{"formula": "reaction Mo(PhEt)2* → Mo(PhEt)* + PhEt* on Mo(321) precovered with 7.8 H per nm²", "case": "1.67 nm² cell, PhEt: ethylbenzene", "xc": "optB88-vdW//rev-vdW-DF2", "remark": "the same calculation in rev-vdW-DF2 missed its lab check on clean surfaces' barriers; an adsorbate's ring lies on the surface, and has nearly left its metal; DFT didn't follow the whole path", "barrier height from the adsorbed reactant to the transition state [eV]": 0.38}
{"formula": "excess Ir atom in non-crystalline ZrO2", "case": "total charge +1, EF halfway between the band edges, sample mean over cells with the metal at each cell's lowest-energy site", "xc": "r2SCAN meta-GGA", "remark": "not checked against measurements; a learned potential made the glass", "heat of solution relative to bulk Ir [eV]": 2.44, "formation energy with μ_Ir set to the energy of an isolated Ir atom [eV]": -4.66}
{"formula": "amorphous indium-zinc oxide (1:1 In:Zn)", "case": "O atom (bonded to 2 In and 3 Zn; to 2 In and 2 Zn without the defect; 2.80 Å from the defect) at an O vacancy holding two H (charge 0; as two H on metals; the missing O was bonded to 2 In and 2 Zn; nearest metals Zn at 2.0 Å, In at 2.1 Å, Zn at 2.5 Å, In at 2.7 Å and In at 3.4 Å)", "xc": "HSE06 on r²SCAN geometries", "remark": "such values missed their lab check; a learned potential made the glass; the structure isn't a minimum in HSE06", "C_Q(¹⁷O) [MHz]": 1.69}
{"formula": "the reaction Ir(hfac)(CO)2* + O* → Ir(CF3C(O)CC(CF3)O)(CO)2* + OH* on Ir(100)", "case": "hfac: hexafluoroacetylacetonate", "xc": "optB88-vdW//rev-vdW-DF2", "remark": "the same calculation in rev-vdW-DF2 missed its lab check", "activation barrier from reactants adsorbed at infinite separation [eV]": 1.15}
{"formula": "fluorinated monoclinic ZrO2(-111) with 18.0 × 10¹⁴ F atoms/cm²", "case": "recoil ejection of ZrF from the surface, outward-normal kick to the whole ZrF group incl. shared ligands, 3 Zr-O, 3 Zr-F and 1 F-Zr bonds to the surface, Zr 2.30 Å below the highest atom, 1.33 nm² cell, 0 K, one trajectory, 17.5 eV recoil, departing fragment = kicked atoms plus ligands that stayed on them, minus any that broke away", "xc": "r²SCAN molecular dynamics", "remark": "may be off, as the trajectory didn't conserve energy well", "Δz_frag at t = 365.72 fs [Å]": 6.50}
{"formula": "tungsten nitride W2N", "sg": "I4_1/amd", "case": "freestanding [110]-oriented nanowire, 0.55 nm in diameter,, 12 atoms per unit cell, composition W8N4", "xc": "PBEsol on rescaled r²SCAN geometries", "remark": "partly reconstructed from the ideal cut; functionals differ widely on its moments; its moments gain little, and may vanish with more k-points", "max. site magnetic moment [Bohr magnetons]": 0.06, "minimum local magnetic moment (negative if antiparallel to the largest) [Bohr magnetons]": 0.00, "Σμ_i over all atoms in the 12-atom cell [Bohr magnetons]": 0.09}
{"formula": "polar o-HfO2 with 6.25% of the cations replaced by Lu and 1.56% of the O sites left vacant as compensation", "case": "(001) layer under equibiaxial strain of -2%, one Hf30Lu2O63 special quasi-random cell, domain-wall-free switching through Pbcm with oxygen displaced across the cation layers", "xc": "DFT (PBEsol)", "remark": "not checked against measurements", "ferroelectric switching energy barrier [meV per formula unit]": 146.4, "energy offset of the reversed-polarization state from the starting state, without dopant migration [meV per formula unit]": 2.0, "Ps along c (ΔP/2) [μC/cm²]": 66.5}
{"formula": "TiSi2", "sg": "Cmcm", "case": "Be migration by the vacancy mechanism, on Si's site, paired with a vacancy of Si, axes a < c < b", "xc": "optB86b-vdW on r²SCAN geometries", "remark": "the same calculation in r2SCAN missed its lab check", "activation energy of diffusion at a fixed vacancy concentration [eV]": 1.15}
{"formula": "alpha-Al2O3", "sg": "R-3c", "case": "Pb on Al's site, charge 0, spin 1/2, about C3 symmetry, nucleus: Al with 6 O at 1.88 to 1.96 Å, 2.96 Å from the atom with the most spin", "xc": "HSE06 hybrid DFT", "remark": "the isotropic part lacks core polarization", "a_iso(²⁷Al) [MHz]": -2.72, "b(²⁷Al) = (A∥ − A_iso)/2 [MHz]": 0.38}
{"formula": "a-HfO2 with F coverage of 6.7 nm⁻²", "case": "surface O atom (bonded to 3 Hf, and to B of the adsorbate; 3.0 Å below the adsorbate-free surface's top heavy atom) beside intact adsorbed BCl3, adsorbed at an areal density of 0.84/nm²", "xc": "r²SCAN+rVV10", "remark": "one small patch, and a learned potential made the glass; the surface is metastable, as it has a lower form", "smallest bonded O–Hf distance [Å]": 2.23, "largest bond length d(O–Hf) [Å]": 2.36, "length of the O-B bond to the adsorbed species [Å]": 1.45}
{"formula": "the aqueous cleavage of the Si-Si bond of SiH2(SiH3)-SiH3 (a cluster model of silicon) by OH⁻", "case": "6 further explicit waters, etchant at 1 mol/L, associative path", "xc": "ωB97M-V/SMD//B3LYP-D4", "remark": "this method missed its lab check", "free energy of the pre-reaction complex with respect to the isolated reactants at 25 °C [kJ mol⁻¹]": 29.0, "Gibbs free energy of the first transition state (Si-O bond formation) relative to the separated reactants at 25 °C [kJ mol⁻¹]": 46.8, "Gibbs energy change from the separated reactants to the first intermediate (adduct) at 25 °C [kJ mol⁻¹]": 32.8, "relative Gibbs energy of TS2 (Si-Si cleavage, 25 °C, separated reactants = 0) [kJ mol⁻¹]": 55.4, "ΔG of the second intermediate vs. separated reactants (bond broken, new group bound to the center, 25 °C) [kJ mol⁻¹]": 36.4, "Gibbs free energy change at 25 °C from the isolated reactants to the third transition state (transfer of hydrogen) [kJ mol⁻¹]": 37.0}
{"formula": "alpha-quartz SiO2", "sg": "P3221", "case": "C on Si's site next to a vacancy of O, net spin 1 μB at charge +1 and 0 μB at charge 0, in a metastable form at charge 0", "xc": "HSE06 hybrid DFT", "remark": "one charge is never the lowest (negative U); other motions may carry the capture; one vibration describes it poorly; such barriers missed their lab check, and real ones can be far lower", "Marcus electron-capture barrier, q = +1 [eV]": 0.14}
{"formula": "bond scission in SiI2OCH3* yielding SiIOCH3* + I* on Si-terminated HfSi(210) (axes chosen so that b < c < a)", "xc": "rev-vdW-DF2", "remark": "not checked against measurements", "ΔEr (each adsorbed species calculated separately) [eV]": -0.25}
{"formula": "heavily magnesium-doped GaSb (F-43m, 1.1×10²¹ dopant atoms/cm³ on 6.25% of the gallium sites)", "case": "periodic doping, neutral charge state, lattice vectors held at pristine r2SCAN+rVV10 values, SOC off", "xc": "HSE06 on r²SCAN geometries", "remark": "not checked against measurements", "rigid-band EV − EF of the undoped host at the same hole density [eV]": 0.386, "Fermi-level density of states N(EF) for the same number of holes in rigid host bands [per eV per cm³]": 4.7e+21}
{"formula": "mixed H/Cl-terminated Si(111) obtained by exchanging 7.8 H per nm² for Cl on the fully H-capped top Si atoms", "case": "one impact of a neutral 25 eV Ar atom, incident at 0° to the surface normal, trajectory 1.72 Å from Cl (height 2.1 Å above the top) and 1.72 Å from a top-level Si, 0 K slab, depth zero at the host's highest atom and increasing inward", "xc": "r²SCAN molecular dynamics", "remark": "one trajectory, not a mean", "projectile depth in the 32.9 fs snapshot [Å]": -2.12, "projectile depth in the 40.5 fs snapshot [Å]": -1.49, "projectile depth in the 79.9 fs snapshot [Å]": 1.00, "projectile depth in the 196.3 fs snapshot [Å]": 1.97, "projectile depth in the 361.3 fs snapshot [Å]": 0.95, "projectile depth in the 529.3 fs snapshot [Å]": 1.82}
{"formula": "A-La2O3", "case": "substitutional manganese on the lanthanum site, charge +1, spin 3/2, about Cs symmetry, nucleus: La with 7 O at 2.37 to 2.70 Å, 3.91 Å from the atom with the most spin, mean of 2 alike", "xc": "PBEsol on HSE06 geometries", "remark": "hardly checked against measurements for such a metal; this charge is never the stable one; the isotropic part lacks core polarization", "¹³⁹La Fermi contact hyperfine coupling [MHz]": 0.54, "b(¹³⁹La) (A∥ = a_iso + 2b) [MHz]": -0.24}
{"formula": "aqueous cleavage of the Si-O bond of Si(OH)2-O in the ring Si(OH)2O(SiH2O)4 (a cluster model of SiO2) by HF2⁻ with NH4⁺", "case": "3 additional explicit water molecules, 1 M preassociated etchant, associative pathway", "xc": "PBE0-D3(BJ)/SMD//B3LYP-D4", "remark": "this method missed its lab check", "free energy of the pre-reaction complex with respect to the isolated reactants at 25 °C [kJ mol⁻¹]": 2.9, "Gibbs free energy of the first transition state (Si-F bond formation) relative to the separated reactants at 25 °C [kJ mol⁻¹]": 45.7, "Gibbs energy change from the separated reactants to the first intermediate (adduct) at 25 °C [kJ mol⁻¹]": 26.3, "Gibbs energy ΔG of the 2nd intermediate (addition complex) relative to the infinitely separated reactants at 25 °C [kJ mol⁻¹]": 33.5, "TS3 free energy vs. free reactants (Si-O bond rupture, 25 °C) [kJ mol⁻¹]": 43.5, "Gibbs free energy of the product complex relative to the separated reactants at 25 °C [kJ mol⁻¹]": 8.9}
{"formula": "reaction Cu(Me-amd)* → Cu* + Me-amd* on Al-terminated θ-CuAl2(001) precovered with 2.2 Me-amd per nm²", "case": "1.83 nm² cell, Me-amd: N,N'-dimethylacetamidinate", "xc": "rev-vdW-DF2", "remark": "this method missed its lab check on clean surfaces' barriers; the surface itself rearranges; it may split as it lands; the layer has a lower arrangement that the search missed; the saddle has no imaginary mode on a rigid slab", "barrier height from the adsorbed reactant to the transition state [eV]": 0.04}
{"formula": "Si–Ge bond cleavage in SiH(GeH3)(OH)-GeH3 (SiGe cluster model) by OH⁻ and N(CH3)4⁺ in aqueous solution", "case": "3 additional explicit water molecules, 1 M preassociated etchant, associative pathway", "xc": "ωB97M-V/SMD//B3LYP-D4", "remark": "this method missed its lab check", "free energy of the pre-reaction complex with respect to the isolated reactants at 25 °C [kJ mol⁻¹]": -22.1, "Gibbs free energy of the first transition state (Si-O bond formation) relative to the separated reactants at 25 °C [kJ mol⁻¹]": 37.5, "Gibbs energy change from the separated reactants to the first intermediate (adduct) at 25 °C [kJ mol⁻¹]": -2.0, "ΔG of the second intermediate vs. separated reactants (bond broken, new group bound to the center, 25 °C) [kJ mol⁻¹]": -36.2, "Gibbs free energy change at 25 °C from the isolated reactants to the third transition state (transfer of hydrogen) [kJ mol⁻¹]": -24.5, "Gibbs free energy of the product complex relative to the separated reactants at 25 °C [kJ mol⁻¹]": -94.0}
{"formula": "product complex of the gas-phase ligand exchange Nb((CH3)3CN)(N(CH3)2)3 + Al(CH3)2Cl → Nb((CH3)3CN)(N(CH3)2)2Cl + Al(N(CH3)2)(CH3)2", "case": "spin singlet", "xc": "ωB97M-V//ωB97X-D3(BJ)", "remark": "not checked against measurements", "H − H(separated reactants) at 298 K [kJ mol⁻¹]": -202.8}
{"formula": "gas-phase dissociation Ti(NEt2)4⁻ → Ti(NEt2)3 + NEt2⁻", "xc": "ωB97M-V//ωB97X-D3(BJ)", "remark": "not checked against measurements", "E_diss at 0 K [eV]": 3.23}
{"formula": "Sr/Ti co-doped rocksalt AlN with 12.5% Sr and 12.5% Ti on the cation sites", "case": "0 GPa, Al36Sr6Ti6N48 quasirandom supercell, single configuration", "xc": "r²SCAN+rVV10", "ECN of Al": 4.8, "average length of bonds to Al [Å]": 1.997, "ECN of Ti": 4.6, "average length of bonds to Ti [Å]": 2.019, "ECN of Sr": 6.0, "average length of bonds to Sr [Å]": 2.457}
{"formula": "clean Ge(100)-p(2×2) surface with asymmetric dimers", "case": "C atom (bonded to H, N and 2 C; one of 2 alike) of intact adsorbed SiH3(NiPr2), adsorbed at an areal density of 0.78/nm²", "xc": "HSE06 ΔSCF on r²SCAN+rVV10 geometries", "remark": "not checked against measurements", "core-level C 1s binding-energy shift (relative to C bonded to H, N and 2 C in gaseous SiH3(NiPr2)) [eV]": -0.39}
{"formula": "the gas-phase dissociative ionization e⁻ + ReO2Cl3 → ReOCl3⁺ + O + 2 e⁻", "xc": "CCSD(T)//ωB97X-D3(BJ)", "remark": "not checked against measurements; some of this molecule's thresholds have a large triples correction", "thermodynamic threshold (T = 0 K) [eV]": 13.51}